Calculated properties

AlH4Th2 in I4/mcm, (110)-oriented surface, top layer Th2H4, then 2 H and, on the other side, top layer 2 H, then Th by r2SCAN → average surface energy 1.27 J m-2, directionally averaged mean tensile surface stress f -0.1 N/m